Computed values

## Zr2AlIn (Pmmm)
LAK results
volume per atom: 21.5 Å3/atom

## Cd6ZnS7 (R3m)
PBEsol results
lowest zone-center optical phonon frequency (negative if imaginary): 23.24 cm⁻¹

## rutile VO2 (P42/mnm)
r2SCAN results
lattice parameter a: 4.540 Å
c-axis length: 2.830 Å
mass per unit volume: 4.721 g/cm3
mean NN distance: 1.910 Å
average distance from V to its 6 nearest neighbors: 1.916 Å
observed: a = 4.55 Å (C4 (rutile) type), density = 4.65 g/cm³ (tetragonal, theoretical density)

## Pt2IrZn (Cmmm)
PBEsol results
volume per atom: 14.3 Å3/atom

## Ti3Sn (Pm-3m)
PBEsol results
remark: without LO-TO splitting
top zone-centre optical mode: 247 cm⁻¹

## PoGa2Te4 (I4/m)
PBEsol results
ΔE_f: -0.23 eV atom⁻¹

## BaSbSi (P-6m2)
PET-OMat-S (machine-learned potential) results
remark: without LO-TO splitting
top zone-centre optical mode: 157 cm⁻¹

## Si5Ge3 (P1)
GFN1-xTB (tight binding) results
volume per atom: 21.0 Å3/atom

## Tl3InP2Sb2 (C2), in the Tl3InP2Bi2 lattice
PET-OMAD-S (machine-learned potential) results
lowest zone-center optical phonon frequency (negative if imaginary): 34.52 cm⁻¹

## HgBiOS (C2)
MACE-MPA-0 (machine-learned potential) results
Hill shear modulus: 16.37 GPa
Hill-averaged Young's modulus: 40.90 GPa
Poisson's ratio ν_H in the Hill approximation: 0.250
isotropic aggregate V_P: 2.432 km s⁻¹
aggregate shear-wave velocity V_S: 1.405 km s⁻¹
θ_D^el: 163.5 K

## LaScP2 (P4/mmm)
PET-MAD-S 1.6 (machine-learned potential) results
Hill shear modulus: 51.90 GPa
Hill-averaged Young's modulus: 127.0 GPa
elastic tensor component C11: 138.8 GPa
elastic tensor component C12: 65.95 GPa
elastic tensor component C13: 23.46 GPa
elastic tensor component C33: 184.5 GPa

## PdAu2Sn4 (R-3m), uniaxial [0001] strain of +1%
r2SCAN results
remark: without LO-TO splitting
top zone-centre optical mode: 165 cm⁻¹

## 1T-HfSe2 (P-3m1)
r2SCAN+D3(BJ) results
lattice parameter a: 3.744 Å
c-axis length: 6.199 Å
mass per unit volume: 7.424 g/cm3
mean NN distance: 2.662 Å
minimum distance from Hf to its nearest neighbors: 2.662 Å
longest Hf bond length in the first coordination shell: 2.662 Å
observed: a = 3.733, c = 6.146 Å (C6), density = 7.46 g/cm³

## Mg2CdHgS2Se2 (Pmm2), +1.5% biaxial strain in the (010) plane
PBEsol results
remark: without LO-TO splitting
top zone-centre optical mode: 321 cm⁻¹

## W2Mo2S7Se (P3m1), biaxially strained by +0.75% in the (0001) plane
rVV10 results
remark: without LO-TO splitting
top zone-centre optical mode: 438 cm⁻¹

## germanium ditelluride (GeTe2) (P3121)
HSE06 results
calculated E_g^dir: 1.060 eV

## MgAs3P (Pc)
TPSS results
volume per atom: 22.7 Å3/atom

## PtCuPS2 (Cmc21)
PBEsol results
remark: without LO-TO splitting
top zone-centre optical mode: 471 cm⁻¹

## Na2PbSnCl6 (R3), -3% uniaxial strain along [0001]
AM05 results
volume per atom: 28.7 Å3/atom

## SrCa3Cd2O6 (C2)
MACE-MPA-0+D3(BJ) (machine-learned potential) results
ΔE_f: -2.53 eV atom⁻¹

## YAg3P (P4mm), in the YPt3P lattice
WC results
mean density of states in a window of roughly ±0.2 eV centred on E_F: 0.373 states/eV per atom

## La2Cu2Sn (Immm)
PBEsol results
isotropic aggregate V_P: 3.833 km s⁻¹
aggregate shear-wave velocity V_S: 1.964 km s⁻¹
θ_D^el: 230.9 K

## Ta2WAl9 (Fmmm)
r2SCAN-L results
mean density of states in a window of roughly ±0.4 eV centred on E_F: 0.314 states/eV per atom

## LaBN2 (R-3m), -2.25% biaxial strain in the (10-10) plane, other dimensions held
PET-MAD-S 1.6 (machine-learned potential) results
energy difference ΔE with respect to the unstrained lattice: 13.42 meV per atom
mean biaxial stress (tension positive): -6.085 GPa